First-principles data

| crystal | symmetry | system | theory | result |
|---|---|---|---|---|
| Rb₂AgRhCl₆ | Fm3̄m | (110) facet, 14.0 Å thick | r²SCAN | surface formation energy 0.30 J/m2 |
| MoReS₃Se | P2/m | nanosheet, number of layers: 4 | r²SCAN | vacuum work function 4.36 eV |